Q: What does r2SCAN meta-GGA give for rhombohedral ordered In0.75Ga0.25P0.75Sb0.25 in R3m (+1.5% uniaxial strain along [1-100])?
A: The lowest optical phonon at the zone centre (negative if imaginary) is 39.87 cm⁻¹.

Task: estimate the DFT (PBEsol) result for tetragonal NbCsNa2O4 in I-42m (-2% biaxial strain in the (001) plane).
Answer: lowest optical phonon at the zone centre (negative if imaginary) 91.27 cm⁻¹, mean electronic relative permittivity 3.033, long-wavelength refractive index (mean over directions) 1.742 and birefringence (extraordinary less ordinary index) 0.007

Task: estimate the r2SCAN meta-GGA result for tetragonal Al2SbBi in I-42d.
Answer: lowest optical phonon at the zone centre (negative if imaginary) 54.60 cm⁻¹

Q: What does r2SCAN meta-GGA give for tetragonal Ga6P2As3Sb in P-4m2 (+3% biaxial strain in the (001) plane, other dimensions held)?
A: The lowest optical phonon at the zone centre (negative if imaginary) is 52.15 cm⁻¹.

Task: estimate the DFT (PBEsol) result for tetragonal In2AuCu5 in I4/mmm.
Answer: lowest optical phonon at the zone centre (negative if imaginary) -37.55 cm⁻¹

Task: estimate the r2SCAN meta-GGA result for CdZn2Se3 in P3m1 (at 3 GPa).
Answer: lowest optical phonon at the zone centre (negative if imaginary) 32.87 cm⁻¹

Task: estimate the r2SCAN meta-GGA result for orthorhombic Bi4O4TeS in Cmmm.
Answer: lowest optical phonon at the zone centre (negative if imaginary) -54.88 cm⁻¹

Q: What does HSE06 hybrid DFT give for hexagonal AlTi2N in P6_3/mmc (+1% biaxial strain in the (0001) plane)?
A: The lowest optical phonon at the zone centre (negative if imaginary) is 110.3 cm⁻¹.

Q: What does HISS give for orthorhombic Ga2Ag3Ca in Cmmm?
A: The lowest optical phonon at the zone centre (negative if imaginary) is 54.39 cm⁻¹.

Task: estimate the MACE-MPA-0 (machine-learned potential) result for rhombohedral SnPb3Se3Te in R3m.
Answer: lowest optical phonon at the zone centre (negative if imaginary) 26.48 cm⁻¹

Q: What does PET-OMat-S (machine-learned potential) give for orthorhombic CoZrMg in Cmcm?
A: The lowest optical phonon at the zone centre (negative if imaginary) is 91.88 cm⁻¹.

Q: What does r2SCAN+D3(BJ) give for monoclinic ordered Ta0.5Nb0.5PtS3Se in Cm?
A: The lowest optical phonon at the zone centre (negative if imaginary) is 16.50 cm⁻¹.